First-principles data

Compound	Space group	Case	Method	Remark	E<sub>step</sub> per period along the step [meV]	Step line energy [meV/Å]
cubic W	No. 229	step running along the [-111] direction on the (211) facet, vicinal model: unreconstructed (734), single-height steps, terrace width = 15.6 Å	LDA on rescaled PBEsol geometries	the same calculation in r2SCAN+rVV10 missed its lab check; not converged with the slab's thickness or the k-mesh	192	70.4